First-principles data

## clean tungsten (110) surface, reaction [C2H3O2]* + Ru(tmm)(CO)3 → [C2H3O2]Ru(tmm)(CO)2* + CO (Ru(tmm)(CO)3 = tricarbonyl(trimethylenemethane)ruthenium) at a full inhibitor layer of acetic acid (bound by AcOH → C2H3O2* + ½ H2; 7.4 per nm²), less one molecule per cell,, 1.48 nm² supercell
optB88-vdW//r2SCAN+rVV10 results
remark: not checked against measurements; a lower path may exist; an unconfirmed saddle
apparent barrier (transition state vs. separated reactants): 1.92 eV
reaction barrier from the adsorbed state: 2.33 eV